DFT results

alpha-SnO, C_Sn, chemical potentials referenced to the elemental phases
functional: rev-vdW-DF2 with HSE06 band edges
remark: an unsure finite-size correction; not checked against measurements
midgap formation energy: 3.99 eV
preferred defect charge q with the electron chemical potential at mid-gap: 0.00 e

monoclinic ZrO2, S_O, 4e Wyckoff site, 3 Zr + 1 O neighbours, mean distance 2.21 Å, chemical potentials set to the elemental phases
functional: rev-vdW-DF2 with HSE06 band edges
remark: not checked against measurements
midgap formation energy: 4.74 eV
preferred defect charge q with the electron chemical potential at mid-gap: 0.00 e

ZnTe, Co_i, chemical potentials referenced to the elemental phases
functional: rev-vdW-DF2 with HSE06 band edges
remark: a lower state may be missing; not checked against measurements
midgap formation energy: 2.52 eV
preferred defect charge q with the electron chemical potential at mid-gap: 1 e

cubic Y2O3, P_i, chemical potentials referenced to the elemental phases
functional: rev-vdW-DF2 with HSE06 band edges
remark: a lower state may be missing; an unsure finite-size correction; not checked against measurements
midgap formation energy: 2.90 eV
preferred defect charge q with the electron chemical potential at mid-gap: 3 e

α-Al2O3 (R-3c, rhombohedral), Sb_Al, chemical potentials referenced to the elemental phases
functional: rev-vdW-DF2 with HSE06 band edges
remark: not checked against measurements
midgap formation energy: 8.41 eV
preferred defect charge q with the electron chemical potential at mid-gap: 0.00 e

ordered Ge0.25Si0.75 (P-4m2, tetragonal), B_Si, ordered alloy, Wyckoff position 1c with 4 Si neighbors at an average distance of 2.36 Å, chemical potentials of the pure elements
functional: rev-vdW-DF2 with HSE06 band edges
remark: not checked against measurements
midgap formation energy: 0.42 eV
preferred defect charge q with the electron chemical potential at mid-gap: -1 e

4H-SiC, Mo_Si, at the 2a Wyckoff position, CN = 4 (C), d_avg = 1.88 Å, Δμi = 0 for all exchanged species, referenced to the pure elements
functional: HSE
remark: a hybrid suits this metal reservoir poorly; not checked against measurements
midgap formation energy: 3.85 eV
preferred defect charge q with the electron chemical potential at mid-gap: 0.00 e
E_f(q = +2, EF = E_VBM): 2.11 eV
E_f(q = +1, EF = E_VBM): 2.66 eV
E_f(q = 0, EF = E_VBM): 3.85 eV
E_f(q = -1, EF = E_VBM): 6.90 eV

B20 RuSi, Se_Si, chemical potentials referenced to the elemental phases
functional: HSE
remark: an unsure finite-size correction; not checked against measurements
midgap formation energy: 2.83 eV
preferred defect charge q with the electron chemical potential at mid-gap: 2 e
E_f(q = +2, EF = E_VBM): 2.08 eV
E_f(q = +1, EF = E_VBM): 2.47 eV

bixbyite In2O3 (Ia-3, cubic), Ir_In, at the 8a Wyckoff position, CN = 6 (O), d_avg = 2.18 Å, Δμi = 0 for all exchanged species, referenced to the pure elements
functional: HSE
remark: a lower state may be missing; a hybrid suits this metal reservoir poorly; not checked against measurements
midgap formation energy: 1.78 eV
preferred defect charge q with the electron chemical potential at mid-gap: 1 e
E_f(q = +3, EF = E_VBM): -0.95 eV
E_f(q = +2, EF = E_VBM): -0.65 eV
E_f(q = +1, EF = E_VBM): 0.47 eV
E_f(q = 0, EF = E_VBM): 2.61 eV

monoclinic HfO2, Mn_Hf, chemical potentials referenced to the elemental phases
functional: rev-vdW-DF2 with HSE06 band edges
remark: not checked against measurements
midgap formation energy: 6.34 eV
preferred defect charge q with the electron chemical potential at mid-gap: -1 e

beta-Ga2O3, Ta_i, chemical potentials referenced to the elemental phases
functional: HSE
remark: a lower state may be missing; an unsure finite-size correction; a hybrid suits this metal reservoir poorly; not checked against measurements
midgap formation energy: -1.65 eV
preferred defect charge q with the electron chemical potential at mid-gap: 5 e
E_f(q = +5, EF = E_VBM): -12.21 eV

tetragonal TiPbO3 (P4mm, tetragonal), Co_Ti, chemical potentials referenced to the elemental phases
functional: HSE
remark: a hybrid suits this metal reservoir poorly; not checked against measurements
midgap formation energy: 5.67 eV
preferred defect charge q with the electron chemical potential at mid-gap: -2 e
E_f(q = -1, EF = E_VBM): 7.47 eV
E_f(q = -2, EF = E_VBM): 8.82 eV